Relaxed structures from a DFT study of La on Zr's site next to a vacancy of O in ZrO2 (P21/c); on the O site with 3 Zr at a mean 2.09 Å

They can include metastable forms, forms that only their symmetry keeps from distorting, and reference structures, such as a clean host or a free molecule. Many lattices were held, and may come from another functional. Learned potentials proposed many of the starting structures, and made any amorphous part.

A supercell with the defect (1 La, 95 O and 47 Zr atoms, charge +2, net moment 1 μB), relaxed in HSE06:
143
Lattice="-4.2917 -10.4497 -5.2508 4.2917 -10.4497 5.2508 -11.1685 5.2249 5.2802" pbc="T T T"
Zr -3.358 -10.22 -3.718
O -4.949 -9.115 -2.731
O -4.509 -11.786 -2.477
O -4.496 -6.588 -2.512
O -7.71 -9.456 -1.941
O -2.63 -14.809 -1.827
O -2.599 -9.54 -1.843
O -2.656 -4.39 -1.818
Zr -6.05 -10.667 -1.525
Zr -6.064 -5.477 -1.532
Zr -3.846 -13.285 -1.111
Zr -8.963 -8.053 -1.095
Zr -3.808 -8.061 -1.089
O -2.082 -17.503 -0.876
O -2.146 -12.182 -0.807
O -7.269 -12.129 -0.768
O -12.417 -6.943 -0.778
O -7.263 -6.924 -0.761
O -2.075 -6.947 -0.76
O -5.398 -14.419 -0.106
O -0.228 -14.405 -0.137
O -10.52 -9.17 -0.104
O -5.341 -9.185 -0.101
O -0.168 -9.192 -0.12
O -5.422 -3.991 -0.102
O -0.226 -3.98 -0.121
O -10.507 -3.949 -0.099
O -0.063 -19.488 0.006
O -4.918 -11.729 0.141
O -10.074 -6.489 0.139
O -4.915 -6.518 0.118
O -3.072 -13.981 0.794
O -8.164 -8.75 0.774
O -2.98 -8.765 0.799
O -3.083 -3.562 0.823
O -13.242 -3.534 0.817
O -8.209 -3.494 0.837
Zr -1.296 -18.094 1.089
Zr -1.392 -12.917 1.076
Zr -6.491 -12.831 1.116
Zr -11.635 -7.633 1.1
Zr -6.482 -7.61 1.114
Zr -1.34 -7.579 1.103
Zr -11.612 -2.385 1.121
Zr -6.501 -2.394 1.131
Zr -1.363 -2.421 1.11
Zr 0.712 -10.411 1.371
Zr 0.917 -15.449 1.522
Zr -4.218 -10.237 1.533
Zr -4.289 -5.019 1.531
Zr 0.925 -4.993 1.518
Zr -4.241 0.201 1.525
Zr -4.266 -15.447 1.574
Zr -9.363 -10.203 1.552
Zr -9.393 -5.016 1.553
O -2.585 -16.66 1.815
O -2.459 -11.321 1.84
O -2.561 -6.137 1.841
O -7.668 -11.342 1.87
O -12.83 -6.134 1.857
O -7.677 -6.105 1.857
O -7.699 -0.897 1.874
O -2.555 -0.939 1.858
O -0.683 -14.358 2.493
O -5.808 -14.32 2.532
O -10.957 -9.108 2.524
O -5.769 -9.106 2.521
O -10.945 -3.875 2.531
O -5.829 -3.875 2.532
O -0.663 -3.883 2.508
O -5.815 1.332 2.535
O -0.154 -11.803 2.729
O -0.354 -9.131 2.654
O -0.251 -6.533 2.748
O -5.363 -17.02 2.763
O -5.32 -11.784 2.765
O -10.468 -11.722 2.778
O -10.497 -6.575 2.751
O -5.355 -6.569 2.756
O -10.499 -1.347 2.776
O -5.358 -1.329 2.758
O -8.607 -14.773 3.45
O -3.469 -14.779 3.416
O -8.6 -9.537 3.431
O -3.424 -9.532 3.427
O -3.503 -4.32 3.423
O -8.649 0.902 3.449
O -8.665 -4.342 3.528
Zr -12.07 -10.663 3.746
Zr -6.875 -10.649 3.739
Zr -12.101 -5.476 3.696
Zr -1.822 -5.402 3.721
Zr -12.087 -0.203 3.747
Zr -6.944 -0.209 3.742
Zr -6.921 -15.89 3.762
Zr -1.765 -10.683 3.764
Zr -6.921 -5.433 3.756
Zr -9.81 -8.073 4.149
Zr -9.848 -2.789 4.117
Zr -4.671 -13.281 4.175
Zr 0.449 -13.345 4.182
Zr -9.737 -13.242 4.193
Zr -4.663 -8.038 4.155
Zr -4.674 -2.82 4.165
Zr -9.864 2.428 4.169
Zr 0.342 -7.874 4.26
O -8.096 -6.968 4.448
O 2.124 -12.31 4.487
O -2.951 -12.165 4.474
O -8.076 -12.123 4.495
O -2.946 -6.94 4.483
O -8.127 -1.762 4.53
O -1.109 -9.152 5.194
O -6.246 -9.14 5.155
O -6.257 -3.925 5.163
O -11.024 -6.556 5.309
O -10.972 -11.684 5.402
O -5.752 -11.691 5.389
O -0.638 -11.723 5.373
O -5.775 -6.465 5.361
O -0.633 -6.502 5.398
O -10.901 -1.31 5.416
O -5.76 -1.235 5.385
O -10.927 3.928 5.468
O 1.41 -9.021 5.692
O -3.906 -3.498 6.047
O -9.087 -8.676 6.098
O -3.927 -8.723 6.067
O -9.058 1.707 6.065
Zr -7.331 -7.604 6.343
Zr -2.25 -7.628 6.407
Zr -7.22 -2.318 6.409
O -9.032 -3.583 6.479
Zr -5.113 -10.21 6.805
Zr -5.1 -4.994 6.805
O -8.644 -5.946 6.894
O -8.537 -11.336 7.107
O -3.392 -6.103 7.107
O -8.542 -0.924 7.102
O -6.695 -9.114 7.775
O -6.546 -3.747 7.773
O -6.237 -6.585 7.948
La -7.938 -5.264 9.085
